Calculated properties

* magnesium on the gallium site with added hydrogen near the interface of a-HfO2 on a-InGaZnO4, 3.1 Å into the amorphous InGaZnO4 from interface 1: HSE06 (remark: one site in one model; includes a wider rearrangement of the stack; not checked against measurements) Eb(H) referenced to H interstitial 5.8 Å inside a-InGaZnO4, bound > 0, EF = EC of a-InGaZnO4 0.38 eV
* reaction cyclo[CH2CH2CH2CHCHCH]* → chd* + H* on Al/Ru-terminated RuAl(110), chd: 1,3-cyclohexadiene: harmonic transition-state theory on r2SCAN+rVV10//rev-vdW-DF2 (remark: the same calculation in rev-vdW-DF2 missed its lab check on barriers; the slab's lower magnetic state isn't used) log10 of the rate constant of the forward reaction in s⁻¹ at 200 °C 11.6, log10 of the rate constant of the forward reaction in s⁻¹ at 300 °C 11.9, log10 of the rate constant of the forward reaction in s⁻¹ at 400 °C 12.1, log10 of the site-normalized backward rate constant in s⁻¹ at unit coverages, 300 °C 7.4
* the reaction Ru(CH2CHCHCH2)(PhEt)* → Ru(CH2CHCHCH2)* + PhEt* on Ru(10-15) precovered with 5.9 CO per nm², 1.69 nm² cell, PhEt: ethylbenzene: harmonic transition-state theory on r2SCAN+rVV10//rev-vdW-DF2 (remark: the same calculation in rev-vdW-DF2 missed its lab check on clean surfaces' barriers; any barrier to entering the layer is left out; the saddle is mainly another motion than the bond's breaking; may be too fast, as any rise to the separated fragments isn't counted) log10 γ (reaction probability per gas-phase collision with the surface, no blocking by the layer, 300 °C) 0.0
* bare C54-TiSi2(001), surface Si atom (bonded to Si and 4 Ti, and to Sn of the adsorbate; level with the adsorbate-free surface's top heavy atom; one of 2 alike) beside reacted SnCl4 (split into Cl2Sn (on Si and Ti) and 2 × Cl (on Ti)), coverage 0.64 per nm²: r2SCAN+rVV10 (remark: the thin slab distorts; the surface is metastable, as it has a lower form; other products may be lower) silicon–silicon bond length 2.55 Å, min. Si-Ti bond distance 2.59 Å, max. Si-Ti bond distance 2.91 Å, r(Si_surf–Sn_ads) 2.72 Å